{"compound": "MgCdZn₂Se₄", "space_group": "Pmm2", "system": "Mg-site Hg (HgMg), 1 in 4", "method": "HSE", "calculated width of the largest electronic gap close to E_F [eV]": 2.006, "calculated HOMO-LUMO gap [eV]": 2.006}
{"compound": "Pb₃SeTe₂", "space_group": "P1̄", "system": "neutral native Te interstitial (Teᵢ), 24-atom cell", "method": "GW (G₀W₀@r2SCAN)", "calculated width of the largest electronic gap close to E_F [eV]": 0.298, "calculated HOMO-LUMO gap [eV]": 0.298}